DFT results

clean molybdenum (110) surface, reaction Mo(NMe2)4 → C8H23MoN4* + H* (by C-H scission; Mo(NMe2)4 = tetrakis(dimethylamido)molybdenum) at a full inhibitor layer of butanethiol (bound by BuSH → C4H9S* + ½ H2; 5.9 per nm²), less one molecule per cell,, 1.54 nm² periodic slab, gas held at 10 Pa
functional: transition-state theory on optB88-vdW//r²SCAN+rVV10
remark: not checked against measurements; a higher saddle may lie on the way; an unconfirmed saddle; with estimated vibrations
log10 of the reaction probability at 250 °C: -36.0

formation of Rh(CO)2 and CH3Cl from RhCl(CO)2 and CH3 via gas-phase abstraction
functional: transition-state theory with Eckart tunneling on ωB97M-V//ωB97X-D3(BJ)
remark: not checked against measurements; the pair may be trapped as a complex
log10 of the reaction efficiency k/k_coll at 100 °C in the high-pressure limit: -8.5
log10 of the reaction efficiency k/k_coll at 200 °C in the high-pressure limit: -7.6
log10 of the reaction efficiency k/k_coll at 300 °C in the high-pressure limit: -7.0
log10 of the reaction efficiency k/k_coll at 400 °C in the high-pressure limit: -6.6

gas-phase ligand exchange InCp + Al(CH3)3 → In(CH3) + Al(CH3)2Cp
functional: transition-state theory with Eckart tunneling on ωB97M-V//ωB97X-D3(BJ)
remark: not checked against measurements; a lower saddle may exist
log10 of the reaction efficiency k/k_coll at 100 °C in the high-pressure limit: -17.5
log10 of the reaction efficiency k/k_coll at 200 °C in the high-pressure limit: -14.8
log10 of the reaction efficiency k/k_coll at 300 °C in the high-pressure limit: -13.1
log10 of the reaction efficiency k/k_coll at 400 °C in the high-pressure limit: -11.8

amorphous Al2O3 with 7.2 OH/nm², reaction [C4H9O3P]H* + Mo(NtBu)2(NMe2)2 → [C4H9O3P]Mo(NtBu)2(NMe2)* + HNMe2 (Mo(NtBu)2(NMe2)2 = bis(tert-butylimido)bis(dimethylamido)molybdenum) at a full inhibitor layer of butylphosphonic acid (bound by BuPO3H2 + OH* → PC4H10O3* + H2O; 5.4 per nm²), less one molecule per cell,, 1.11 nm² periodic slab, gas held at 10 Pa
functional: transition-state theory on rev-vdW-DF2//r²SCAN+rVV10
remark: not checked against measurements; an upper limit; one patch of a glass that a learned potential made; the reference layer relaxed to a lower form; the slab has a lower form; with estimated vibrations
log10 of the reaction probability at 250 °C: 0.0

gas-phase ligand-exchange reaction MoF6 + Al(CH3)3 → Mo(CH3)F5 + Al(CH3)2F
functional: transition-state theory with Eckart tunneling on ωB97M-V//ωB97X-D3(BJ)
remark: not checked against measurements
log10 of the reaction efficiency k/k_coll at 100 °C in the high-pressure limit: -6.5
log10 of the reaction efficiency k/k_coll at 200 °C in the high-pressure limit: -6.2
log10 of the reaction efficiency k/k_coll at 300 °C in the high-pressure limit: -6.0
log10 of the reaction efficiency k/k_coll at 400 °C in the high-pressure limit: -5.8

RhCl(CO)2 + H2 → RhH2Cl(CO)2 (gas phase, oxidative addition)
functional: transition-state theory with Eckart tunneling on ωB97M-V//ωB97X-D3(BJ)
remark: this method missed its lab check on rates; overstated, as the saddle lies below the reactants; may be far slower at low pressure
log10 of the reaction efficiency k/k_coll at 100 °C in the high-pressure limit: 0.0
log10 of the reaction efficiency k/k_coll at 200 °C in the high-pressure limit: -0.2
log10 of the reaction efficiency k/k_coll at 300 °C in the high-pressure limit: -0.6
log10 of the reaction efficiency k/k_coll at 400 °C in the high-pressure limit: -1.0

a-Si3N4 with 4.3 NH2/nm² and 4.3 NH/nm², reaction N-H* + BCl3 → N-BCl2* + HCl, 1.16 nm² periodic slab, gas held at 10 Pa
functional: transition-state theory on ωB97M-V//r²SCAN+rVV10
remark: r2SCAN+rVV10 missed its lab check on sticking probabilities; its edge-sharing tetrahedra may be unusually reactive; one patch of a glass that a learned potential made; the slab has a lower form
log10 of the reaction probability at 250 °C: 0.0

bare W(110), reaction [C2H3O2]* + Mo(C6H6)2 → [C2H3O2]Mo(C6H6)* + C6H6 at a full inhibitor layer of acetic acid (bound by AcOH → C2H3O2* + ½ H2; 7.4 per nm²), 1.48 nm² cell, gas at 10 Pa
functional: transition-state theory on r²SCAN+rVV10
remark: not checked against measurements; a lower path may exist; a structure isn't fully relaxed; from a constrained structure, not a true saddle; with estimated vibrations
log10 of the reaction probability at 250 °C: -23.3

MoI4 + NH3 → MoH(NH2)I4 (gas phase, oxidative addition)
functional: transition-state theory with Eckart tunneling on ωB97M-V//ωB97X-D3(BJ)
remark: this method missed its lab check on rates; needs a change of spin, so may be far slower; may be far slower at low pressure
log₁₀ reaction probability per collision (100 °C, singlet surface, high-pressure limit): -28.1
log₁₀ reaction probability per collision (200 °C, singlet surface, high-pressure limit): -23.1
log₁₀ reaction probability per collision (300 °C, singlet surface, high-pressure limit): -19.8
log₁₀ reaction probability per collision (400 °C, singlet surface, high-pressure limit): -17.4

the gas-phase addition MoOF4 + H2 → MoH(OH)F4
functional: transition-state theory with Eckart tunneling on ωB97M-V//ωB97X-D3(BJ)
remark: not checked against measurements; may be far slower at low pressure
log10 of the reaction efficiency k/k_coll at 100 °C in the high-pressure limit: -34.2
log10 of the reaction efficiency k/k_coll at 200 °C in the high-pressure limit: -27.8
log10 of the reaction efficiency k/k_coll at 300 °C in the high-pressure limit: -23.5
log10 of the reaction efficiency k/k_coll at 400 °C in the high-pressure limit: -20.5

clean TiN (100) facet, reaction [C4H9S]* + W(CO)6 → [C4H9S]W(CO)5* + CO at a full inhibitor layer of butanethiol (bound by BuSH → C4H9S* + ½ H2; 5.6 per nm²), 1.78 nm² periodic slab, gas held at 10 Pa
functional: transition-state theory on optB88-vdW//r²SCAN+rVV10
remark: not checked against measurements; from a constrained structure, not a true saddle; the reference layer relaxed to a lower form; with estimated vibrations
log10 of the reaction probability at 250 °C: -52.7

the gas-phase oxidative addition Ir(acac)(CO) + H2O → IrH(acac)(OH)(CO), acac: acetylacetonate
functional: transition-state theory with Eckart tunneling on ωB97M-V//ωB97X-D3(BJ)
remark: this method missed its lab check on rates; overstated, as the saddle lies below the reactants; may be far slower at low pressure
log10 of the reaction efficiency k/k_coll at 100 °C in the high-pressure limit: 0.0
log10 of the reaction efficiency k/k_coll at 200 °C in the high-pressure limit: -0.3
log10 of the reaction efficiency k/k_coll at 300 °C in the high-pressure limit: -0.8
log10 of the reaction efficiency k/k_coll at 400 °C in the high-pressure limit: -1.2